* lead scandium niobate [Pmm2, #25]: DFT-LDA E_form -2.6 eV atom⁻¹
* CdPbO₂ [P4mm, #99]: DFT-LDA E_form -1.0 eV atom⁻¹
* HfSi₂C₂Sn [Imm2, #44]: r2SCAN+rVV10 (remark: doubtful: it includes the strain energy of another functional's geometry) E_form 0.0 eV atom⁻¹
* ordered Ta₀.₅Nb₀.₅N [Imm2, #44]: rSCAN (remark: doubtful: it includes the strain energy of another functional's geometry) E_form -1.4 eV atom⁻¹
* YNbFe₄ [F-43m, #216]: r2SCAN meta-GGA (remark: doubtful: it includes the strain energy of another functional's geometry) E_form 0.1 eV atom⁻¹
* wurtzite silicon carbide, wurtzite-type initial configuration: DFT-LDA (remark: doubtful: it includes the strain energy of another functional's geometry) E_form -0.3 eV atom⁻¹; vs experiment: SiC (phase not stated): formation enthalpy = -65.3 kJ/mol (298 K)
* AlVC₂ [R3m, #160]: LAK (remark: doubtful: it includes the strain energy of another functional's geometry) E_form 0.0 eV atom⁻¹
* Mg₄ZrGeO₈ [C2/m, #12]: SevenNet-l3i5 (machine-learned potential) E_form -2.6 eV atom⁻¹
* ordered Ba₀.₅Sr₀.₅TiO₃ [Fm-3m, #225]: DFT (PBE) E_form -3.1 eV atom⁻¹
* Be₃MgO₄ [I-42m, #121]: MACE-MPA-0 (machine-learned potential) E_form -2.8 eV atom⁻¹
* ordered InAl₀.₇₅Ga₀.₂₅S₃ [R3, #146]: DFT (PBE) E_form -0.7 eV atom⁻¹
* Ag6ZnAl [P4/mmm]: DFT-LDA (remark: doubtful: it includes the strain energy of another functional's geometry) E_form 0.0 eV atom⁻¹